| compound | space group | method | remark | highest zone-center phonon [cm⁻¹] |
|---|---|---|---|---|
| RhAgCu2 | P3m1 | r2SCAN | without LO-TO splitting | 246 |